Computed values

At the transition-state theory on RPBE with r2SCAN+rVV10's prefactor level, a single Ru adatom on Cu(100) with Ni in a quarter of its top layer (remark: not checked against measurements; the added element's arrangement is assumed; the prefactor is assumed, and may be tenfold off) shows an exchange rate per path with a surface atom at 25 °C of 110 s⁻¹, an exchange rate per path with a surface atom at 100 °C of 14000 s⁻¹, an exchange rate per path with a surface atom at 250 °C of 3.9e+06 s⁻¹ and an exchange rate per path with a surface atom at 400 °C of 8.6e+07 s⁻¹. At the HISS level, H interstitial in an amorphous In-Zn mixed oxide (In:Zn = 1:2 by moles of metal) (156-atom sample no. 1) (remark: a learned potential made the glass; not checked against measurements) shows an E_CBM − ε(+1/-1) for the lowest-energy site at each q (hydride only at q = -1) of -0.67 eV and a trap depth below EC of the (+1/-1) level, with the energetically preferred site taken for each charge of -0.59 eV. At the scalar-relativistic LDA level, an isolated pair of neutral Hf and Os atoms (lowest electronic state found, classical scattering by the repulsive part of the potential, by centre-of-mass energy) (remark: not checked against measurements) shows a momentum-transfer cross section at 100 eV of 4.87 Å², a momentum-transfer cross section at 300 eV of 3.41 Å², a momentum-transfer cross section at 1000 eV of 2.11 Å² and a momentum-transfer cross section at 3000 eV of 1.26 Å². According to r2SCAN on PBEsol geometries, randomly distributed Ti vacancies in cubic titanium nitride (Fm3̄m) (5.8 per 100 lattice sites, or 12% of the Ti sites) has a rough proportion of the projected density of states (PDOS) at the Fermi energy due to titanium of 87 % and a rough proportion of the projected density of states (PDOS) at the Fermi energy due to nitrogen of 13 %. According to HSE06 ΔSCF on r2SCAN+rVV10 geometries, an O atom (in CO2; bonded to C; accepting an H bond from O) of reacted CO2 (inserted into a surface Si-O bond) on SiO₂ (amorphous, dried, strained and exposed Si, free OH: 1.4/nm²) (coverage 0.69 per nm²) (remark: its lab check passed, but had no case like this; one small patch, and a learned potential made the glass; the surface is metastable, as it has a lower form; other products may be lower) has an EB(O 1s) (adsorbate-free surface E_vac = 0, calibrated to one experimental line) of 538.03 eV and an O 1s BE shift from the substrate signal of -0.13 eV. At the ωB97M-V//r2SCAN+rVV10 level, the reaction O-H* + Ru(EtCp)2 → O-Ru(EtCp)* + EtCpH (Ru(EtCp)2 = bis(ethylcyclopentadienyl)ruthenium) on amorphous Ta₂O₅ surface bearing 4.7 OH groups per nm² (1.27 nm² cell) (remark: r2SCAN+rVV10 missed its lab check on barriers; one patch of a glass that a learned potential made; the slab has a lower form) shows a ΔE‡ (from the adsorbed state) of 1.73 eV and an ETS − E(separated reactants) of 0.24 eV. At the PBEsol ΔSCF on r2SCAN+rVV10 geometries level, an O atom (in Cl2MoO; bonded to Mo) of reacted MoO2Cl2 (split into Cl2MoO (on N) and O (on Si)) on Si(100)-2×1 surface saturated with H–Si–Si–NH₂ dimers, all oriented the same way within a row (coverage 0.85 per nm²) (remark: its lab check passed, but had no case like this; other products may be lower) shows an EB(O 1s) (adsorbate-free surface E_vac = 0, calibrated to one experimental line) of 535.12 eV. At the RPBE//rev-vdW-DF2 level, H loss from cyclo[C(CH₃)CH₂CH₂CH₂CH₂]* to the surface, giving cyclo[C(CH₃)CH₂CH₂CH₂CH]* + H*, on Rh(111) shows an ETS − EIS, with the adsorbed reactant as initial state of 0.16 eV. At the r2SCAN meta-GGA level, orthorhombic Ba₃Pt₄Al₄ (Cmcm) (axes b < a < c) shows an a of 10.704 Å, a lattice constant b of 8.185 Å and a lattice parameter c of 12.005 Å. At the r2SCAN meta-GGA level, an In atom (with a share of the trapped electrons; neighbours O at 2.17, 2.24, 2.39 and 2.42 Å; nearest metal In at 3.04 Å; 3.83 Å from the defect) at interstitial H (charge -1; as a hydroxyl; nearest metals Ga at 2.4 Å, In at 2.6 Å, In at 2.7 Å, In at 2.8 Å and In at 3.2 Å) in In-Ga-Zn oxide (amorphous, 4:1:1 metal atomic ratio) (remark: such values missed their lab check, which had only other elements; a learned potential made the glass; metals trap two of the electrons, and in HSE06 such forms are almost never as stable as charge +1; includes a lasting rearrangement of the glass; the sign means little, as η is near 1) shows a ¹¹⁵In quadrupolar coupling constant C_Q of 223 MHz and a quadrupole asymmetry parameter η of 0.88. According to DFT (PBEsol), the Σ9 (110) twist grain boundary in bcc Nb (remark: the same calculation in r2SCAN missed its lab check) has an interfacial energy of the grain boundary of 0.610 J/m². According to LC-ωPBE-D3(BJ)/SMD//B3LYP-D4, the H₃PO₄-mediated splitting of the Ti–O bond in the Ti(OH)₃-OSi(OH)₃ cluster model of titanium silicate in aqueous media (3 further explicit waters, etchant at 1 mol/L, a path on which the metal first binds the new group) (remark: this method missed its lab check; the change with temperature is unreliable; the metal has fewer neighbors than in many solids, so may react far more easily than its film; the metal may hold too few waters; ωB97M-V's barriers on metals are below measured ones; forms with a further bridge, which can be much lower, were left out) has a log10 of the pseudo-first-order Eyring rate constant per bond in s⁻¹ at 80 °C and 1 mol/L etchant of 6.1 and a log10 of the pseudo-first-order Eyring rate constant per bond in s⁻¹ at 160 °C and 1 mol/L etchant of 7.4. According to ωB97M-V/C-PCM//B3LYP-D4, the cleavage of the Si–O bond by HCl in water for the Si(OSiH₃)F₂-OSiH₃ cluster model of SiO₂ (3 further explicit waters, etchant at 1 mol/L, its parts already together, associative path) (remark: this method missed its lab check) has a free energy of the pre-reaction complex with respect to the isolated reactants at 25 °C of 31.0 kJ/mol, a G_rel of the 1st TS (forming Si–O bond, 25 °C, zero at separated reactants) of 67.8 kJ/mol, a G_rel of the 1st intermediate (adduct, T = 25 °C, referenced to separated reactants) of 62.4 kJ/mol, a Gibbs free energy of TS2 (Si–Cl bond formation with H transfer) relative to the separated reactants at 25 °C of 97.2 kJ/mol, a Gibbs free energy change from the separated reactants to the second intermediate, an adduct, at 25 °C of 79.1 kJ/mol and a Gibbs free energy of TS3 (Si-O bond cleavage) relative to the separated reactants at 25 °C of 95.9 kJ/mol. According to RPBE//rev-vdW-DF2, the reaction Sc(cyclo[CCHCHCHCH])Cp2* → ScCp2* + cyclo[CCHCHCHCH]* on Al/Sc-terminated Al3Sc(111) (remark: the surface itself rearranges) has an ETS − EIS, with the adsorbed reactant as initial state of 0.62 eV. According to HSE06 hybrid DFT, a vacant Ge site neighboring H at an interstitial site in tetragonal germanium dioxide (charge -2, spin 1/2, about Cs symmetry, nucleus: Ge with 6 O at 1.76 to 1.97 Å, 1.91 Å from the atom with the most spin) (remark: the isotropic part lacks core polarization) has an isotropic component of the germanium-73 hyperfine tensor of 10.3 MHz and an anisotropic ⁷³Ge hyperfine coupling constant b (A∥ = a + 2b) of 0.34 MHz. At the DFT-LDA level, layered hexagonal GaN (layers constrained to be planar) co-doped with 8.33% Mg on the cation sublattice and 8.33% O on the anion sublattice (stress-free, one quasi-random Ga44Mg4N44O4 cell) (remark: not checked against measurements) shows a relative energy with respect to the wurtzite phase of 408.8 meV per formula unit.